DFT results

SnSO in No. 74; HSE06 (remark: doubtful: the cell and its end members may not have kept one structure); E_mix (ref. SnS₂ and SnO₂, both Fd-3m): 27.62 meV/atom